First-principles data

HSEsol+SOC gives the OsRuP$_4$(110) surface (space group P2/m) (t$_{film}$ = 7.5 Å) a computed energy band gap of 0.0 eV.
DFT-HSE06 gives CoNiW$_2$P$_4$ (space group P-3m1) a computed energy band gap of 0.0 eV.
DFT-HSE06 gives the MgRh$_2$Zn$_2$(100) surface (space group P4/mbm) (t$_{film}$ = 3.4 Å) a computed energy band gap of 0.0 eV.
DFT-HSE06 predicts that the MgHfO$_3$(10-11) surface (space group R-3) (t$_{film}$ = 13.1 Å) has a computed energy band gap of 5.2 eV.
DFT-HSE06 gives FeSeS (space group P2$_1$/c) a computed energy band gap of 2.2 eV.
DFT-r2SCAN predicts that the B8 BaO(11-20) surface (t$_{film}$ = 15.0 Å) has a computed energy band gap of 1.5 eV. In the lab, bulk BaO (Fm-3m) shows a band gap of 4.2 eV (single crystal).
DFT-HSE06 gives a (010) surface slab of Fe$_2$C (≈10-Å-thick layer) a computed energy band gap of 0.0 eV.
HISS gives LiTlCl$_4$ (space group C2/m) a computed energy band gap of 3.9 eV.
DFT-HSE06 predicts that the PtAu$_3$(110) surface (space group Pmmm) (t$_{film}$ = 4.6 Å) has a computed energy band gap of 0.0 eV.
HISS predicts that the (110) surface of Y5Ru4Ni (space group P4/mmm) (7.1 Å film) has a computed energy band gap of 0.0 eV.
SCAN+rVV10 gives CuAgB$_2$C$_8$N$_8$ (space group F-43m) a computed energy band gap of 3.4 eV.
HISS predicts that the MgMnF$_4$(010) surface (space group C2/c) (t$_{film}$ = 10.8 Å) has a computed energy band gap of 6.3 eV.
HISS predicts that the (001) surface of BaPdIn (space group C2/m) (5.7 Å film) has a computed energy band gap of 0.0 eV.
rev-vdW-DF2 predicts that Ca$_3$PbMo$_2$O$_{10}$ (space group Pmm2) has a computed energy band gap of 2.3 eV.
HSE12s gives Ni$_4$Cu$_3$Al (space group I4/mmm) a computed energy band gap of 0.0 eV.
DFT-HSE06 gives the Bi$_2$O$_2$S(100) surface (space group Pnnm) (t$_{film}$ = 3.8 Å) a computed energy band gap of 2.5 eV.
DFT-r2SCAN gives the Hf$_2$Ni$_2$Zn$_3$(001) surface (space group C2/m) (t$_{film}$ = 11.6 Å) a computed energy band gap of 0.0 eV.
DFT-HSE06 gives MnPdGa$_2$ (space group P4/mmm) a computed energy band gap of 0.0 eV.
DFT-r2SCAN predicts that the Zr$_4$TaN$_4$(001) surface (space group I4/m) (t$_{film}$ = 4.6 Å) has a computed energy band gap of 0.0 eV.
DFT (LDA) gives Ag$_4$Al$_3$ (space group Immm) a computed energy band gap of 0.0 eV.
HSE06+D3(BJ) predicts that a two-dimensional crystal of WMo$_4$S$_4$Se$_6$ (space group Cm) (2L) has a computed energy band gap of 1.7 eV.
DFT-HSE06 predicts that the In$_8$Al(100) surface (space group I4/mmm) (t$_{film}$ = 20.3 Å) has a computed energy band gap of 0.0 eV.
MN12-SX gives Fr2Sb2As (space group Fmmm) a computed energy band gap of 0.6 eV.
DFT-r2SCAN gives a (010) surface slab of MoPt$_2$Si$_2$Ge (around 9 Å in thickness, indices relative to the ordered structure's axes, outermost Si exchanged for Sn) a computed energy band gap of 0.0 eV.